HfTeH2 in R3m
functional: r²SCAN
remark: without LO-TO splitting
top zone-centre optical mode: 1275 1/cm